Computed values

Compound & Case & Theory & Remark & Defect-induced initial-state C 1s core-level shift for one atom 3.4 Å from the defect center [eV] \\
\hline
heterostructure of SiO$_{2}$ on 4H-SiC with (11$\bar{2}$0) substrate orientation & Si dangling bond (backed by three C) (charge +1; 1.1 Å into the 4H-SiC from the interface; nearest its centre are Si at 0.0 Å, C at 1.7 Å and C at 1.8 Å) in a stack & PBEsol on HSE06 geometries & atoms' shifts narrowly missed their lab check; one small model of the interface & 0.56 \\